Task: estimate the DFT (r2SCAN) result for a Ga atom (bonded to 4 O at 1.83 to 1.89 Å) in amorphous InGaZnO4 (no defects, quench #3) (remark: such values missed their lab check; a learned potential made the glass).
Answer: quadrupole coupling C_Q of ⁷¹Ga 18.3 MHz and field-gradient asymmetry η 0.18

Q: What does B2GP-PLYP-D3(BJ)//ωB97X-D3(BJ) give for the gas-phase dissociative ionization e⁻ + Ru(allyl)2(cod) → Ru(allyl)(cod) + allyl⁺ + 2 e⁻ (cod: 1,5-cyclooctadiene) (remark: not checked against measurements)?
A: The thermochemical threshold energy at 0 K is 10.83 eV.

Task: estimate the HSE06-D3//r²SCAN+rVV10 result for BF3 adsorbed on fluorinated rutile TiO2(110) with 5.2 terminal and 5.2 bridging F per nm² (molecularly adsorbed at 0.87 per nm²) (remark: not checked against measurements; depends on the slab's thickness; the surface is metastable, as it has a lower form).
Answer: adsorption energy (negative if bound) -0.27 eV

Q: What does r²SCAN+SOC give for K3Hg11 [Immm] (r2SCAN structure, axes a < b < c)?
A: The mean Fermi velocity is 5.99 ×10⁵ m/s.

Task: estimate the rev-vdW-DF2 result for MoOI2* → MoOI* + I* on Mo(110) precovered with 10.7 O/nm² (periodic surface cell of 1.12 square nanometres) (remark: this method puts whole depositions too far uphill; the layer rearranges into a higher form than its reference, and a lower one may exist; an adsorbed state may be short-lived; the layer has a lower arrangement that the search missed).
Answer: reaction energy (each species adsorbed separately) -0.55 eV

Task: estimate the harmonic transition-state theory on rev-vdW-DF2 result for AlBr3_ad → AlBr2_ad + Br_ad on Al-terminated γ-TiAl (110) (remark: this method missed its lab check on barriers).
Answer: log10 of the forward rate constant in s⁻¹ (200 °C) 11.7, log10 of the forward rate constant in s⁻¹ (300 °C) 11.9, log10 of the forward rate constant in s⁻¹ (400 °C) 12.0, log10 of the backward rate constant in s⁻¹ (300 °C, per site at unit coverages) 11.8 and log10 of the reaction probability per collision from the gas (300 °C) 0.0

Q: What does rev-vdW-DF2 give for *CHCHO → *C2H2 + *O over Cu(111) (remark: not checked against measurements)?
A: The reaction energy (each species adsorbed separately) is 0.56 eV.

Task: estimate the DFT (r2SCAN) result for an O atom (bonded to 3 In and 1 Zn; 2.90 Å from the defect) at an O vacancy (charge 0; the missing O was bonded to 1 In and 2 Zn; nearest metals In at 1.7 Å, Zn at 1.7 Å, Zn at 2.6 Å, In at 3.5 Å and In at 3.6 Å) in In-Zn-O in the amorphous phase (In:Zn at. ratio 5:1) (remark: not checked against measurements; a learned potential made the glass; with the core hole its sign may differ).
Answer: initial-state O 1s binding-energy shift (relative to its element's mean in the defect-free film) 0.14 eV and initial-state O 1s binding-energy shift (relative to the same atom without the defect) 0.13 eV

Task: estimate the rev-vdW-DF2 result for Al(N(CH3)2)(C2H5)2/Al3Ti(110) (Al-terminated) (remark: some starts fell apart, so it may be short-lived).
Answer: zero-point energy change on adsorption 0.02 eV, net Bader charge on the adsorbate -0.51 e, work function change on adsorption (one adsorbate per 1.4 nm²) -0.31 eV and highest harmonic wavenumber of the adsorbate 2996 cm-1

Task: estimate the hybrid DFT (HSE06) result for wz-AlN:Zn,Ti with 25% Zn and 25% Ti as percentages of all cation sites (fully relaxed, single Al24Zn12Ti12N48 SQS, single domain) (remark: the same calculation in r2SCAN+rVV10 missed its lab check).
Answer: piezoelectric constant d33 8.8 pm/V, piezoelectric constant d31 -3.4 pm/V, piezoelectric constant d15 -2.0 pm/V and piezoelectric constant d33,f of a clamped film (along c) 5.69 pm/V

Q: What does r²SCAN+rVV10 on rescaled rev-vdW-DF2 geometries give for Ni substituting for one Co atom at a depth of 3.8 Å in Co/Si-terminated CoSi2(110) (remark: the same calculation in rev-vdW-DF2 missed its lab check on pure metals)?
A: The substitution energy (Ni taken from ferromagnetic solid Ni, Co returned to ferromagnetic solid Co) is -0.17 eV.

Q: What does LAK on r²SCAN geometries give for the O atom (of those within 4 Å) whose 1s level changes most at an O vacancy (charge +2) in In-Ga-O in the amorphous phase (In:Ga at. ratio 2:1) (remark: such values missed their lab check; a learned potential made the glass; some sites aren't minima in HSE06; some sites include a lasting rearrangement of the glass)?
A: The size of the quadrupole coupling C_Q of ¹⁷O (mean over 7 sites) is 3.64 MHz, the size of the quadrupole coupling C_Q of ¹⁷O (lowest of 7 sites) is 2.37 MHz, the size of the quadrupole coupling C_Q of ¹⁷O (highest of 7 sites) is 5.54 MHz and the scatter (1σ) of the size of the quadrupole coupling C_Q of ¹⁷O (over 7 sites) is 1.20 MHz.

Task: estimate the DFT (r2SCAN) result for an O atom (bonded to 2 Ga and 1 Zn at 1.81 to 1.99 Å) in amorphous phase of In-Ga-Zn-O with 1:4:1 cation stoichiometry (no defects, quench #1) (remark: such values missed their lab check; a learned potential made the glass).
Answer: quadrupole coupling C_Q of ¹⁷O 5.04 MHz and field-gradient asymmetry η 0.73

Task: estimate the r²SCAN+SOC + Boltzmann transport with a constant mean free path result for CaRh2B2 [Fddd] (r2SCAN structure, axes a < b < c) (remark: not checked against measurements).
Answer: transverse orbital magnetoresistance Δρ/ρ (averaged over three axes, with field times mean free path at 100 T nm) 2.1 %, transverse orbital magnetoresistance Δρ/ρ (averaged over three axes, with field times mean free path at 1000 T nm) 70 %, longitudinal orbital magnetoresistance Δρ/ρ (averaged over three axes, with field times mean free path at 100 T nm) 0.66 % and longitudinal orbital magnetoresistance Δρ/ρ (averaged over three axes, with field times mean free path at 1000 T nm) 15 %

Task: estimate the r²SCAN ΔSCF on r²SCAN+rVV10 geometries result for a Si atom (in C6H14NSi; bonded to N, and to 3 Ir of the surface) of reacted SiH3(NiPr2) (split into C6H14NSi (on Ir) and 3 × H (on Ir)) on bare Ir(111) (coverage 0.98 per nm²) (remark: its lab check passed, but had no case like this; other products may be lower).
Answer: core-level Si 2p3/2 binding energy (from the Fermi level, calibrated to one measured line) 99.72 eV

Q: What does HSE06 ΔSCF on r²SCAN+rVV10 geometries give for an O atom (in C2H7HfO2S; bonded to C and Hf; one of 2 alike) of the adsorbed product of the step O-Hf(OMe)3* + H2S → O-Hf(OMe)2(SH)* + MeOH (earlier: Hf(OMe)4 monomer binds at O-H and loses OMe as MeOH) on α-cristobalite SiO2(101) with 4.9 single silanols per nm² (coverage 0.61 per nm²) (remark: not checked against measurements; the product may have lower forms)?
A: The core-level O 1s binding-energy shift (relative to O bonded to C and Hf in gaseous Hf(OMe)4) is 0.30 eV.

Task: estimate the B2GP-PLYP-D3(BJ)//ωB97X-D3(BJ) result for the gas-phase dissociative ionization e⁻ + ZrCl3(OtBu) → ZrCl3⁺ + OtBu + 2 e⁻ (remark: not checked against measurements).
Answer: thermochemical threshold energy at 0 K 13.17 eV

Q: What does PBE0-D3(BJ)//ωB97X-D3(BJ) give for the gas-phase ion-pair formation e⁻ + SiH3(vinyl) → SiH2(vinyl)⁺ + H⁻ + e⁻ (remark: not checked against measurements)?
A: The thermochemical threshold energy at 0 K is 10.27 eV.

Q: What does rev-vdW-DF2//r²SCAN+rVV10 give for the reaction HfCp(NMe2)3 → Hf(C5H5)(NMe2)2* + NMe2* (HfCp(NMe2)3 = (cyclopentadienyl)tris(dimethylamido)hafnium) at a full inhibitor layer of hexanethiol (bound by HexSH → C6H13S* + ½ H2; 5.7 per nm²) on clean ruthenium (0001) surface (1.57 nm² periodic slab model) (remark: not checked against measurements; a structure isn't fully relaxed; a surface atom is drawn up, over an unknown barrier; from a constrained structure, not a true saddle; the inhibitors move aside, over an unknown barrier)?
A: The transition-state energy (relative to the separated reactants) is 6.76 eV, the activation barrier (from the adsorbed state) is 7.17 eV and the shift of the transition-state energy by the inhibitor (inhibited less uninhibited surface, each at its best site) is 8.54 eV.

Q: What does detailed balance with unit sticking on optB88-vdW//rev-vdW-DF2 give for Al(C2H5)F2 adsorbed on the Al/Rh termination of RhAl(110) (remark: the same calculation in rev-vdW-DF2 missed its lab check on binding energies)?
A: The log10 of the desorption rate constant in s⁻¹ (200 °C) is -2.8, the log10 of the desorption rate constant in s⁻¹ (300 °C) is 0.8 and the log10 of the desorption rate constant in s⁻¹ (400 °C) is 3.3.

Task: estimate the HSE06 on r²SCAN geometries result for an In atom (bonded to 6 O; 3.37 Å from the defect) at interstitial H (charge -1; as a hydroxyl; nearest metals Ga at 2.7 Å, In at 2.7 Å, In at 2.8 Å, In at 2.9 Å and In at 3.1 Å) in amorphous phase of In-Ga-Zn-O with 2:2:1 cation stoichiometry (remark: such values missed their lab check, which had only other elements; a learned potential made the glass; metals trap two of the electrons, and in HSE06 such forms are almost never as stable as charge +1).
Answer: quadrupole coupling C_Q of ¹¹⁵In 253 MHz

Task: estimate the LAK on r²SCAN geometries result for a Zn atom (with a share of the trapped electrons; neighbours O at 1.90, 1.95 and 2.03 Å; nearest metal Zn at 2.58 Å; 2.61 Å from the defect) at an O vacancy holding one H (charge -1; as H on metal; the missing O was bonded to 2 Ga and 2 Zn; nearest metals Ga at 1.8 Å, Ga at 2.2 Å, Zn at 2.4 Å, Zn at 2.6 Å and Zn at 2.9 Å) in amorphous phase of In-Ga-Zn-O with 1:3:6 cation stoichiometry (remark: such values missed their lab check; a learned potential made the glass; metals trap two of the electrons, and in HSE06 such forms are almost never as stable as charge +1).
Answer: quadrupole coupling C_Q of ⁶⁷Zn 24.2 MHz and field-gradient asymmetry η 0.41

Q: What does DFT (r2SCAN) give for polar o-HfO2 with 6.25% of the cations replaced by Sc and 1.56% of the O sites left vacant as compensation (single-domain (001) epitaxial film at +3% in-plane biaxial strain, single Hf30Sc2O63 SQS, 1 ∥ long axis, 3 ∥ polarization defined relative to the fluorite phase) (remark: not checked against measurements)?
A: The piezoelectric constant e33 is -2.71 C/m², the piezoelectric constant e31 is -5.08 C/m², the piezoelectric constant e32 is -2.51 C/m², the piezoelectric constant e15 is -0.94 C/m² and the piezoelectric constant e24 is 0.09 C/m².

Task: estimate the hybrid DFT (HSE06) result for a boron-site vacancy paired with a nitrogen-site vacancy in c-BN (charge +1, spin 1/2, about Cs symmetry, nucleus: N with 3 B at 1.52 Å, with the most spin).
Answer: isotropic ¹⁴N hyperfine coupling a 56.1 MHz, axial ¹⁴N hyperfine coupling b (A∥ = a + 2b) 34.0 MHz, quadrupole coupling eQVzz/h of ¹⁴N 2.48 MHz, field-gradient asymmetry η 0.09, net spin on the atom (in its Voronoi cell) 0.637 electrons and net s spin on the atom (in its PAW sphere) 0.028 electrons

Task: estimate the DFT-PBEsol result for wz-AlN:Zn,Mo with 12.5% Zn and 4.17% Mo as percentages of all cation sites (0 GPa, Al40Zn6Mo2N48 quasirandom supercell, single configuration) (remark: the gap is narrow, which makes responses unsure).
Answer: static permittivity perpendicular to c (at fixed strain) 10.03 and static permittivity along c (at fixed strain) 12.80

Q: What does r²SCAN on r²SCAN+rVV10 geometries give for a surface O atom (bonded to 2 H and Hf; donating an H bond to O; 0.4 Å above the adsorbate-free surface's top heavy atom) beside reacted HCOOH (split into CHO2 (on Hf) and H (on O)) on hydroxylated m-HfO2(-111) with terminal and bridging OH coverages of 2.3 and 2.3 nm⁻² (at a coverage of 0.76/nm²) (remark: other products may be lower)?
A: The Bader charge of O (ground state) is -1.33 e and the Bader charge of O (with the core hole, counting its charge) is -0.88 e.

Task: estimate the DFT (r2SCAN) result for the O-site F dopant in amorphous InGaZnO (In/Ga/Zn = 3/1/1) (In–O bond distances of 2.03, 2.06 and 2.09 Å at this oxygen site before the defect is introduced) (remark: a learned potential made the glass; not checked against measurements; one site in one model; includes a lasting rearrangement of the glass).
Answer: transition level below conduction band (+1/-1) -1.42 eV

Q: What does optB88-vdW//rev-vdW-DF2 give for the surface dissociation step SiH3Cl* + * → SiH3* + Cl* on Si/Ti-terminated Ti5Si3(0001) (remark: not checked against measurements; the program warned about an electronic state)?
A: The reaction energy (each species adsorbed separately) is -1.51 eV.

Task: estimate the PBEsol ΔSCF on r²SCAN+rVV10 geometries result for a Cl atom (in Cl2Si; bonded to Si, and to Co of the surface) of reacted SiHCl3 (split into Cl2Si (on Co), H (on Co) and Cl (on Co)) on adsorbate-free Co(0001) (at a coverage of 1.19/nm²) (remark: its lab check passed, but had no case like this; other products may be lower).
Answer: core-level Cl 2p3/2 binding energy (from the Fermi level, calibrated to one measured line) 198.80 eV

Q: What does rev-vdW-DF2//r²SCAN+rVV10 give for the reaction SiH4(g) → SiH3* + H* (dissociative adsorption; SiH3 goes to the C atom and H to the Si atom) at an atom of a step's edge and the lower terrace's nearest (bare C and bare Si) on otherwise hydrogen-covered (0001) face of 4H-SiC with bilayer steps (2.62 nm² simulation cell) (remark: r2SCAN+rVV10 missed its lab check on barriers)?
A: The activation barrier (from the adsorbed state) is 0.12 eV, the transition-state energy (relative to the separated reactants) is -0.11 eV, the reverse barrier is 3.13 eV and the overall barrier (largest rise from any state to a later one) is 0.12 eV.

Q: What does HSE06 on r²SCAN+rVV10 geometries give for hexagonal Al0.75Sc0.25N (layered, basal planes fixed flat) with site occupancies of 2.08% Zn (cation) and 2.08% O (anion) (0 GPa, Al35Sc12ZnN47O quasirandom supercell, single configuration) (remark: not checked against measurements)?
A: The highest filled level relative to the wurtzite phase's (aligned at the anions) is 1.19 eV and the lowest empty level relative to the wurtzite phase's (aligned at the anions) is -0.43 eV.

Task: estimate the HSE06 on r²SCAN geometries result for an O atom (bonded to 4 In at 2.08 to 2.19 Å) in amorphous In-Ga-Zn oxide (In:Ga:Zn = 4:2:3) (defect-free, quenched sample 2) (remark: such values missed their lab check; a learned potential made the glass).
Answer: quadrupole coupling C_Q of ¹⁷O 1.19 MHz